When neutral V_Zn (site 2 of 5) in Cd2S6TeZn5 [No. 160] (42-atom cell) is calculated with DFT-LDA, the net spin magnetic moment per cell is 0.000 Bohr magnetons and the largest local magnetic moment (spin contribution) is 0.000 Bohr magnetons.

We ran PBEsol+D3 on Cd3LiO4Rb [No. 8] and found that its calculated width of the largest electronic gap close to E_F is 0.774 eV and its calculated HOMO-LUMO gap is 0.774 eV.

When Cu2Se2SnTe2Zn [No. 42] is calculated with hybrid DFT (HSE06) (remark: doubtful), the calculated energy gap is 0.30 eV.

When Te_S (site 2 of 3) in a sheet of HfPt2S3Se3 (1 in 9) is calculated with r2SCAN+rVV10, the electron affinity (EA) is 4.62 eV.

We ran MACE-MPA-0 (machine-learned potential) on Co2Ni5Pd4 [No. 12] and found that its E_f is 0.03 eV/atom.

We ran DFT (r2SCAN) on In_Ga in GaLaPd [No. 157] (1 in 9) and found that its electronic density of states near the Fermi level (within about 0.4 eV) is 0.596 states/eV per atom.

When LaPtAs [P63/mmc] is calculated with DFT (PBEsol), the electronic density of states near the Fermi level (within about 0.4 eV) is 0.350 states/eV per atom.

When AgAuO4P2 [No. 6] is calculated with OFR2 (remark: doubtful: it includes the strain energy of another functional's geometry), the E_f is -1.08 eV/atom.